First-principles data

crystal  symmetry  case  theory  volume per atom [A^3/atom]
Co2GaGe  Fm-3m  +3% biaxial strain in the (001) plane  HSEsol  11.9